1. Pca2₁ ZrO2 with 6.25% Si on the cation sites, polar-phase (111) in-plane lattice, ε∥ = -1%, this phase in its lowest-energy epitaxial orientation, single quasirandom Zr30Si2O64 supercell: r²SCAN+rVV10 (remark: not checked against measurements) shortest edge of the pseudocubic cell 5.035 Å, middle edge of the pseudocubic cell 5.043 Å, longest edge of the pseudocubic cell 5.278 Å
2. monoclinic (P21/c) HfO2 where Gd occupies 6.25% of the cation sites and F occupies 3.12% of the anion sites, fully relaxed, single Hf30Gd2O62F2 SQS: DFT-r2SCAN (remark: not checked against measurements) shortest edge of the pseudocubic cell 5.151 Å, middle edge of the pseudocubic cell 5.201 Å, longest edge of the pseudocubic cell 5.322 Å
3. antipolar orthorhombic (Pbca) ZrO2 with Y on 3.12% of the cation sites, Ga on 3.12% of the cation sites and compensating vacancies on 1.56% of the O sites, stress-free, one quasi-random Zr30YGaO63 cell: r²SCAN+rVV10 (remark: not checked against measurements) shortest edge of the pseudocubic cell 5.039 Å, middle edge of the pseudocubic cell 5.095 Å, longest edge of the pseudocubic cell 5.255 Å
4. Sc-doped monoclinic ZrO2 (P21/c) with Sc on 6.25% of cation sites and charge-compensating vacancies on 1.56% of O sites, polar-phase (111) in-plane lattice, ε∥ = +1%, this phase in its lowest-energy epitaxial orientation, single quasirandom Zr30Sc2O63 supercell: DFT (LDA) (remark: not checked against measurements) shortest edge of the pseudocubic cell 4.907 Å, middle edge of the pseudocubic cell 5.041 Å, longest edge of the pseudocubic cell 5.272 Å
5. monoclinic (P21/c) Hf0.5Zr0.5O2 where V occupies 6.25% of the cation sites and N occupies 3.12% of the anion sites, fully relaxed, single Hf15Zr15V2O62N2 SQS: DFT-PBEsol (remark: not checked against measurements) shortest edge of the pseudocubic cell 5.109 Å, middle edge of the pseudocubic cell 5.165 Å, longest edge of the pseudocubic cell 5.282 Å
6. Ba-doped monoclinic Hf0.5Zr0.5O2 (P21/c) with Ba on 3.12% of cation sites and charge-compensating vacancies on 1.56% of O sites, polar-phase (111) in-plane lattice, ε∥ = +1%, this phase in its lowest-energy epitaxial orientation, single quasirandom Zr16Hf15BaO63 supercell: r²SCAN+rVV10 (remark: not checked against measurements) shortest edge of the pseudocubic cell 4.946 Å, middle edge of the pseudocubic cell 5.110 Å, longest edge of the pseudocubic cell 5.309 Å
7. Lu+Nb co-substituted ZrO2 with the tetragonal P42/nmc structure (cation-site fractions: 6.25% Lu, 6.25% Nb), fully relaxed, single Zr28Lu2Nb2O64 SQS: DFT-r2SCAN (remark: not checked against measurements) shortest edge of the pseudocubic cell 5.094 Å, middle edge of the pseudocubic cell 5.104 Å, longest edge of the pseudocubic cell 5.228 Å
8. monoclinic (P21/c) ZrO2 with La on 6.25% of the cation sites, Al on 6.25% of the cation sites and compensating vacancies on 3.12% of the O sites, stress-free, one quasi-random Zr28La2Al2O62 cell: DFT (LDA) (remark: not checked against measurements) shortest edge of the pseudocubic cell 5.105 Å, middle edge of the pseudocubic cell 5.181 Å, longest edge of the pseudocubic cell 5.210 Å
9. antipolar o-HfO2 (Pbca) with 3.12% Mg cation substitution compensated by 1.56% vacancies on the O sublattice, polar-phase (111) in-plane lattice, ε∥ = -1%, this phase in its lowest-energy epitaxial orientation, single quasirandom Hf31MgO63 supercell: r²SCAN+rVV10 (remark: not checked against measurements) shortest edge of the pseudocubic cell 4.982 Å, middle edge of the pseudocubic cell 5.040 Å, longest edge of the pseudocubic cell 5.202 Å
10. cerium-doped tetragonal-phase HfO2 (P42/nmc), doping level 6.25% of cation sites, polar-phase (111) in-plane lattice, ε∥ = -2%, this phase in its lowest-energy epitaxial orientation, single quasirandom Hf30Ce2O64 supercell: DFT (LDA) (remark: not checked against measurements; the tetragonal cell is distorted, and is tetragonal only on average) shortest edge of the pseudocubic cell 5.082 Å, middle edge of the pseudocubic cell 5.088 Å, longest edge of the pseudocubic cell 5.211 Å
11. antipolar orthorhombic (Pbca) ZrO2 with Sr on 3.12% of the cation sites and compensating vacancies on 1.56% of the O sites, clamped to the polar phase's (111) plane at -1% biaxial strain, in its own lowest orientation, one quasi-random Zr31SrO63 cell: DFT (LDA) (remark: not checked against measurements) shortest edge of the pseudocubic cell 4.986 Å, middle edge of the pseudocubic cell 5.041 Å, longest edge of the pseudocubic cell 5.202 Å
12. antipolar o-ZrO2 (Pbca) with 6.25% Al cation substitution compensated by 1.56% vacancies on the O sublattice, polar-phase (001) in-plane lattice, ε∥ = -1%, this phase in its lowest-energy epitaxial orientation, single quasirandom Zr30Al2O63 supercell: DFT-PBEsol (remark: not checked against measurements) shortest edge of the pseudocubic cell 4.983 Å, middle edge of the pseudocubic cell 5.085 Å, longest edge of the pseudocubic cell 5.188 Å